DFT results

Crystal	Space group	System	Functional	Remark	Substitution energy [eV]
δ-Ni2Al3	-	Hg(Al) defect (11-fold site), 1 in 18	r²SCAN+SOC	-	1.59
Hf2PtGa2	C2/m	Zr substituting for Hf (10-fold site), 1 in 12	DFT (r2SCAN)	-	-0.23
Al2CaSi2	P63/mmc, no. 194	As(Si) defect, 1 in 12	DFT-PBEsol	-	-0.89
Ag3PS4	Pmn21	Sn substituting for Ag (site 1 of 2), 1 in 12	WC	doubtful: it includes the strain energy of another functional's geometry	0.30